Calculations on V2TiSi2 [P4/mbm, No. 127] with r2SCAN meta-GGA yield a modulus of elasticity in shear of 127 GPa, a Young's modulus of elasticity of 310 GPa, a Poisson's ratio of 0.22, a density ρ of 5.05 g/cm3, a bulk modulus of 184 GPa and a universal anisotropic index of 0.05. With r2SCAN meta-GGA, we obtain for Pb3Ba [R-3m, No. 166] a modulus of elasticity in shear of 16.5 GPa, a Young's modulus of elasticity of 42.4 GPa, a Poisson's ratio of 0.28, a density ρ of 9.20 g/cm3, a bulk modulus of 32.2 GPa and a universal anisotropic index of 0.04. Experimentally, Pb3Ba (R-3m) has a density of 9.62 g/cm³ (Mg3In type, single crystal, X-ray density, single-crystal X-ray diffraction). With r2SCAN meta-GGA, we obtain for PdMg2 [I4/mcm, No. 140] a modulus of elasticity in shear of 31.2 GPa, a Young's modulus of elasticity of 81.0 GPa, a Poisson's ratio of 0.30, a density ρ of 4.57 g/cm3, a bulk modulus of 66.8 GPa and a universal anisotropic index of 0.87. Calculations on CaSr2P2 [Ibam, No. 72] with r²SCAN+rVV10 yield a modulus of elasticity in shear of 21.4 GPa, a Young's modulus of elasticity of 54.9 GPa, a Poisson's ratio of 0.28, a density ρ of 3.09 g/cm3, a bulk modulus of 41.0 GPa and a universal anisotropic index of 0.15. Calculations on OsTm2B6 [Pbam, No. 55] with r2SCAN meta-GGA yield a modulus of elasticity in shear of 211 GPa, a Young's modulus of elasticity of 484 GPa, a Poisson's ratio of 0.15, a density ρ of 10.6 g/cm3, a bulk modulus of 227 GPa and a universal anisotropic index of 0.03. With r2SCAN meta-GGA, we obtain for potassium germanide [I41/acd, No. 142] a modulus of elasticity in shear of 11.0 GPa, a Young's modulus of elasticity of 27.3 GPa, a Poisson's ratio of 0.24, a density ρ of 2.97 g/cm3, a bulk modulus of 17.6 GPa and a universal anisotropic index of 0.03. Experimentally, KGe (cubic, P-43n) has a density of 2.78 g/cm³. Calculations on InSn2Se3 [Immm] with r²SCAN+rVV10 yield a modulus of elasticity in shear of 24.4 GPa, a Young's modulus of elasticity of 64.1 GPa, a Poisson's ratio of 0.31, a density ρ of 6.23 g/cm3, a bulk modulus of 56.7 GPa and a universal anisotropic index of 2.5. With r2SCAN meta-GGA, we obtain for SnTi4C2S [P-6m2, No. 187] a modulus of elasticity in shear of 111 GPa, a Young's modulus of elasticity of 271 GPa, a Poisson's ratio of 0.22, a density ρ of 5.56 g/cm3, a bulk modulus of 160 GPa and a universal anisotropic index of 0.03. Calculations on Sc3Mg2Ni3 [P63/mcm] with r2SCAN meta-GGA yield a modulus of elasticity in shear of 28.7 GPa, a Young's modulus of elasticity of 77.3 GPa, a Poisson's ratio of 0.35, a density ρ of 4.33 g/cm3, a bulk modulus of 83.8 GPa and a universal anisotropic index of 0.11. With r2SCAN meta-GGA, we obtain for InNbO3 [R-3] a modulus of elasticity in shear of 17.7 GPa, a Young's modulus of elasticity of 44.2 GPa, a Poisson's ratio of 0.25, a density ρ of 4.80 g/cm3, a bulk modulus of 12.8 GPa and a universal anisotropic index of 7.7. With r²SCAN+rVV10, we obtain for Ba2SrCaSb2O [Immm] a modulus of elasticity in shear of 28.3 GPa, a Young's modulus of elasticity of 70.0 GPa, a Poisson's ratio of 0.24, a density ρ of 5.00 g/cm3, a bulk modulus of 44.1 GPa and a universal anisotropic index of 0.54. With r2SCAN meta-GGA, we obtain for copper molybdate [P-1, No. 2] a modulus of elasticity in shear of 33.5 GPa, a Young's modulus of elasticity of 88.1 GPa, a Poisson's ratio of 0.32, a density ρ of 4.84 g/cm3, a bulk modulus of 50.0 GPa and a universal anisotropic index of 3.5. In the lab, CuMoO4 (γ, P-1) shows a bulk modulus of 68 GPa (powder, third-order Birch-Murnaghan fit, B0' = 3.1, high-pressure XRD). With r2SCAN meta-GGA, we obtain for SnNi9Si2 [P4/mmm, No. 123] a modulus of elasticity in shear of 103 GPa, a Young's modulus of elasticity of 268 GPa, a Poisson's ratio of 0.30, a density ρ of 8.75 g/cm3, a bulk modulus of 218 GPa and a universal anisotropic index of 0.36. Calculations on PdNb2Ta8 [C2/m, No. 12] with r2SCAN meta-GGA yield a modulus of elasticity in shear of 60.3 GPa, a Young's modulus of elasticity of 164 GPa, a Poisson's ratio of 0.36, a density ρ of 14.8 g/cm3, a bulk modulus of 201 GPa and a universal anisotropic index of 0.02. With r2SCAN meta-GGA, we obtain for Ba2Sr [P-3m1] a modulus of elasticity in shear of 6.4 GPa, a Young's modulus of elasticity of 15.5 GPa, a Poisson's ratio of 0.22, a density ρ of 3.19 g/cm3, a bulk modulus of 9.2 GPa and a universal anisotropic index of 1.5. With r2SCAN meta-GGA, we obtain for MoLa2O6 [I41/acd, No. 142] a modulus of elasticity in shear of 48.1 GPa, a Young's modulus of elasticity of 125 GPa, a Poisson's ratio of 0.30, a density ρ of 5.78 g/cm3, a bulk modulus of 103 GPa and a universal anisotropic index of 0.10. Calculations on TaNb2Mn8Al [P3m1] with r2SCAN meta-GGA yield a modulus of elasticity in shear of 93.4 GPa, a Young's modulus of elasticity of 213 GPa, a Poisson's ratio of 0.14, a density ρ of 8.16 g/cm3, a bulk modulus of 97.7 GPa and a universal anisotropic index of 0.07. With r²SCAN+rVV10, we obtain for Bi4In4Ba3 [Immm, No. 71] a modulus of elasticity in shear of 11.5 GPa, a Young's modulus of elasticity of 31.1 GPa, a Poisson's ratio of 0.35, a density ρ of 7.35 g/cm3, a bulk modulus of 34.1 GPa and a universal anisotropic index of 1.2. Calculations on bismuth oxyfluoride [Pnma, No. 62] with r2SCAN meta-GGA yield a modulus of elasticity in shear of 31.6 GPa, a Young's modulus of elasticity of 79.0 GPa, a Poisson's ratio of 0.25, a density ρ of 9.03 g/cm3, a bulk modulus of 51.3 GPa and a universal anisotropic index of 0.53. Experimentally, BiOF (E0_1 type, P4/nmm) has a density of 9.1 g/cm³. With r2SCAN meta-GGA, we obtain for Rh2MnCr [P4/mmm, No. 123] a modulus of elasticity in shear of 95.5 GPa, a Young's modulus of elasticity of 242 GPa, a Poisson's ratio of 0.27, a density ρ of 9.53 g/cm3, a bulk modulus of 172 GPa and a universal anisotropic index of 1.2. Calculations on SnRu4Sc3 [R-3m, No. 166] with r2SCAN meta-GGA yield a modulus of elasticity in shear of 72.8 GPa, a Young's modulus of elasticity of 190 GPa, a Poisson's ratio of 0.31, a density ρ of 8.39 g/cm3, a bulk modulus of 166 GPa and a universal anisotropic index of 0.07. Calculations on In8CuSr2 [P4/mmm, No. 123] with r2SCAN meta-GGA yield a modulus of elasticity in shear of 20.2 GPa, a Young's modulus of elasticity of 52.3 GPa, a Poisson's ratio of 0.30, a density ρ of 6.73 g/cm3, a bulk modulus of 42.9 GPa and a universal anisotropic index of 0.08. With r²SCAN+rVV10, we obtain for Rb2Sb4S7 [P21/c, No. 14] a modulus of elasticity in shear of 12.9 GPa, a Young's modulus of elasticity of 32.3 GPa, a Poisson's ratio of 0.25, a density ρ of 4.00 g/cm3, a bulk modulus of 21.1 GPa and a universal anisotropic index of 0.72. Calculations on Rh5Mo4V [Pmmm, No. 47] with r2SCAN meta-GGA yield a modulus of elasticity in shear of 141 GPa, a Young's modulus of elasticity of 362 GPa, a Poisson's ratio of 0.29, a density ρ of 11 g/cm3, a bulk modulus of 282 GPa and a universal anisotropic index of 1.1.